Computed values

1. Al₃PAs₂ (I4̄m2): optB88-vdW mean atomic volume 22.5 Å³ per atom
2. PbMgS2 (R3m), at 1.5 GPa: rev-vdW-DF2 a 4.032 Å, c-axis length 23.16 Å, density ρ 4.516 g/cm3, average nearest-neighbor distance 2.522 Å, distance from lead to the closest atom in its first coordination shell 2.742 Å, longest center-to-vertex distance in the Pb coordination polyhedron 2.742 Å
3. ScMn₆Sn₆ (P6/mmm), spins ferromagnetic: PBE (remark: doubtful: it includes the strain energy of another functional's geometry) formation energy per atom -0.04 eV atom⁻¹
4. aluminum nitride (AlN) (P6₃/mmc): optB88-vdW electron effective mass m* 0.29 mₑ